{"formula": "Mg2BaSb2", "sg": "P-3m1", "xc": "GGA-PBEsol", "formation energy [eV per atom]": -0.8}